Calculations on Rh2O3 (space group Ia-3) with r2SCAN meta-GGA yield an energy of formation of -0.76 eV/atom. In the lab, Rh2O3 (phase not stated) shows a formation enthalpy of -91.5 kcal/mol (298 K).